formula & symmetry & case & functional & remark & result \\
\hline
gaseous IrMeCl & - & name: chloro(methyl)iridium & ωB97M-V//ωB97X-D3(BJ) & not checked against measurements; a ground state's spin is unsure; not a one-electron transition, so may not be a spectrum's first strong band & vertical ionization energy 8.77 eV \\
AlCpI2 adsorbed on Al/Sc-terminated Al3Sc(111) & - & - & detailed balance with unit sticking on rev-vdW-DF2 & this method missed its lab check on binding energies & log10 of the desorption rate constant in s⁻¹ (200 °C) -8.2; log10 of the desorption rate constant in s⁻¹ (300 °C) -3.8; log10 of the desorption rate constant in s⁻¹ (400 °C) -0.7 \\
bare ruthenium(0001) & - & reaction Ru(tmm)(CO)3 → C7H5O3Ru* + H* (by C-H scission; Ru(tmm)(CO)3 = tricarbonyl(trimethylenemethane)ruthenium) at a full inhibitor layer of ethanol (bound by EtOH → C2H5O* + ½ H2; 5.7 per nm²), A = 1.57 nm², P = 10 Pa & transition-state theory on rev-vdW-DF2//r²SCAN+rVV10 & not checked against measurements; an unconfirmed saddle; assumes that the H is carried off; the inhibitors move aside, over an unknown barrier; with estimated vibrations & log10 of the net rate per site in s⁻¹, ignoring competing reactions (150 °C) -11.9; log10 of the net rate per site in s⁻¹, ignoring competing reactions (250 °C) -9.9; log10 of the net rate per site in s⁻¹, ignoring competing reactions (350 °C) -8.5 \\
ZnInGaO4 (indium gallium zinc oxide) & R3m & point defect Ba_Zn, using elemental reference phases for the atomic chemical potentials & r²SCAN with HSE06 band edges & not checked against measurements & formation energy with Fermi level in mid gap -0.52 eV; most stable charge with Fermi level in mid gap 0.00 e \\
Si(001)-2×1 surface with a single subsurface Ge atom beneath the reactive site, otherwise clean & - & reaction SiH2* → SiH* + H* (decomposition of an adsorbed fragment; the group's H moves to a surface Si atom that is bonded to its site) bridging neighbouring atoms of two dimers in one row (Si and Si), 2.36 nm² surface cell & transition-state theory on rev-vdW-DF2//r²SCAN+rVV10 & r2SCAN+rVV10 missed its lab check on barriers; a state with two lone dangling bonds may have a lower, spin-polarized form & log10 of the rate constant of crossing the barrier in s⁻¹ (400 °C) 8.1; log10 of the rate constant of crossing the barrier in s⁻¹ (600 °C) 9.2; log10 of the rate constant of crossing the barrier in s⁻¹ (800 °C) 10.0; log10 of the rate constant of crossing the barrier in s⁻¹ (1000 °C) 10.5 \\
Pd5 cluster on Ta(110) & - & lowest-energy geometry found, no chemical reaction with the support & PBEsol & the same calculation in r2SCAN+rVV10 missed its lab check & binding energy per atom against isolated adatoms (positive if bound) 0.08 eV; energy to detach one atom as an isolated adatom 0.12 eV; energy per atom relative to the bulk metal -1.01 eV; binding energy per atom against free atoms (positive if bound) 5.45 eV; energy to split into adsorbed clusters of 3 and 2 atoms 0.20 eV \\
atomic F adsorbed on Al-terminated Al3Ti(110) & - & - & r²SCAN+rVV10//rev-vdW-DF2 & the same calculation in rev-vdW-DF2 missed its lab check on binding energies & harmonic free energy of adsorption at 10 Pa (200 °C) -4.24 eV; harmonic free energy of adsorption at 10 Pa (300 °C) -4.03 eV; harmonic free energy of adsorption at 10 Pa (400 °C) -3.82 eV \\
SrTiO3/SrSnO3 superlattice (perovskite structure, (111) orientation) & - & period of 3 + 1 cation planes, relaxed to zero stress, C2/m, pseudocubic frame with a ≤ b ≤ c, mechanically clamped single-domain response at 0 K & PBEsol & the same calculation in r2SCAN+rVV10 missed its lab check; its symmetry isn't settled; omits the quantum motion that keeps real SrTiO3 non-polar & mean static permittivity 151; static permittivity normal to the layers 62.6; static permittivity along a 116; static permittivity along b 169; static permittivity along c 169 \\
the gas-phase reaction Ti(NH2)(NMe2)3 → Ti(NMe2)3 + NH2 & - & - & a collision-limit estimate on ωB97M(2)//PBE0-D3(BJ) & not checked against measurements & log10 of an upper bound on the high-pressure rate constant in s⁻¹ (200 °C) -24.8; log10 of an upper bound on the high-pressure rate constant in s⁻¹ (300 °C) -17.5; log10 of an upper bound on the high-pressure rate constant in s⁻¹ (400 °C) -12.3 \\
GaP (gallium(III) phosphide) & - & point defect V_P, charge-state-specific ground-state geometry & r2SCAN & not checked against measurements & relaxation volume (charge -1, Fermi level at the valence band top) -20.3 Å³; relaxation volume (charge -1, Fermi level at the conduction band bottom) -17.2 Å³; slope of the formation energy with tensile biaxial strain in the (001) plane (charge -1, Fermi level at the valence band top, minimum over orientations) 31 meV/%; slope of the formation energy with tensile biaxial strain in the (001) plane (charge -1, Fermi level at the valence band top, maximum over orientations) 320 meV/%; slope of the formation energy with tensile strain under uniaxial stress along [110] (charge -1, Fermi level at the valence band top, minimum over orientations) 15 meV/%; slope of the formation energy with tensile strain under uniaxial stress along [110] (charge -1, Fermi level at the valence band top, maximum over orientations) 157 meV/% \\
amorphous In-Zn oxide (In:Zn = 2:1) & - & metal with a share of the trapped electrons at an O vacancy (charge 0) & HSE06 ΔSCF on r²SCAN geometries & not checked against measurements; a learned potential made the glass; some sites may ionize in a larger cell & core-level In 3d binding-energy shift (relative to its element's mean in the defect-free film, mean over 7 sites where that is In) -0.35 eV; core-level In 3d binding-energy shift (relative to its element's mean in the defect-free film, lowest of 7 sites where that is In) -1.11 eV; core-level In 3d binding-energy shift (relative to its element's mean in the defect-free film, highest of 7 sites where that is In) 0.02 eV; scatter (1σ) of the core-level In 3d binding-energy shift (over 7 sites where that is In) 0.39 eV \\
the gas-phase dissociative ionization e⁻ + Fe(acac)2 → Fe(acac)⁺ + acac + 2 e⁻ & - & acac: acetylacetonato & r²SCAN-D4//ωB97X-D3(BJ) & not checked against measurements & thermochemical threshold energy at 0 K 11.10 eV \\
Si28B24N54C8H10 model of amorphous SiBCN with 8 at.% hydrogen & - & one CO2 molecule, at the bottleneck of one simulation cell, in a ring of 5 Si, 4 B, 1 C and 8 N atoms, centered 1.32 Å from the nearest atom of the unperturbed glass, shortest contact O–H 2.04 Å & PBE0-D3(BJ) on r²SCAN+rVV10 geometries & not checked against measurements; the glass is a bond-switching model; for the intact gas, which may also react with the glass & barrier to permeation (highest point of the easiest path through the glass, relative to the free gas) 0.78 eV; barrier to diffusion (highest point of the easiest path through the glass, relative to the lowest site) 1.28 eV \\
lone Sb atom on free-standing graphene with a 4-vacancy cluster comprising one C site and its three adjacent sites & - & - & rev-vdW-DF2 on r²SCAN+rVV10 geometries & not checked against measurements; leaving the opening costs more & barrier to pass through the sheet from where it lands 2.05 eV \\
3C-silicon carbide & - & gallium diffusing interstitially, path: the lowest for long-range travel, charge +3 & HSE06 & not checked against measurements & migration barrier 2.84 eV \\
gas-phase ZrOI fragmenting into ZrO and atomic iodine & - & - & r²SCAN-D4//ωB97X-D3(BJ) & not checked against measurements; a ground state's spin is unsure & bond dissociation energy at 0 K 3.53 eV \\